Computed values

Mo1 O6 Te1 (P4/mbm, tetragonal); DFT (LDA) (remark: doubtful: it includes the strain energy of another functional's geometry); E_form: -1.7 eV per atom